When ordered W$_{0.5}$Mo$_{0.5}$S$_{1.5}$Te$_{0.5}$ (P3m1) (-1.5% biaxial strain parallel to (0001)) is calculated with HSE06@PBE, the calculated minimum direct energy gap is 1.750 eV.
We ran DFT (PBE) on TiO$_2$ (anatase) (ε_[001] = -2.25%, uniaxial) and found that its calculated minimum direct energy gap is 2.369 eV. In experiments on unstrained TiO2 (anatase, I41/amd), the smallest direct gap is 3.5 eV.
When TiMg$_2$GeO$_6$ (R3) (+2.4% biaxial strain parallel to (0001)) is calculated with DFT (PBEsol), the calculated minimum direct energy gap is 3.107 eV.
When AlGa$_2$Sc$_3$N$_6$ (Cm) (-0.8% biaxial strain parallel to (100)) is calculated with PBEsol0, the calculated minimum direct energy gap is 4.347 eV.
When ordered Sr$_{0.25}$Ca$_{0.75}$F$_2$ (Pm-3m) (ε_[111] = +2%, uniaxial) is calculated with DFT (r2SCAN), the calculated minimum direct energy gap is 7.779 eV.
When SiWO$_5$ (I4mm) (at 6 GPa) is calculated with r²SCAN+SOC, the calculated minimum direct energy gap is 2.078 eV.
When In3ScO6 (R3) (on the lattice of Y3ScO6) is calculated with DFT (PBEsol), the calculated minimum direct energy gap is 1.759 eV.
When wurtzite MgTe (P6$_3$mc) (ε_[0001] = +2.4%, uniaxial) is calculated with HSE06@PBE, the calculated minimum direct energy gap is 3.004 eV. In experiments on unstrained MgTe (β, wurtzite, P63mc), the band gap is 3.49 eV (direct).
When spinel Al$_2$CdO$_4$ is calculated with DFT (PBEsol), the calculated minimum direct energy gap is 2.740 eV.
When In7P5As2 (C2) (C2 order with 43% unlike pairs) is calculated with HSEsol, the calculated minimum direct energy gap is 0.953 eV.
When PbSiN$_2$ (P3m1) (-1% biaxial strain parallel to (0001)) is calculated with PBE+D3(BJ), the calculated minimum direct energy gap is 1.216 eV.
When ZnMg$_2$O$_3$ (P-3m1) (+1% biaxial strain parallel to (11-20)) is calculated with DFT (PBEsol), the calculated minimum direct energy gap is 2.975 eV.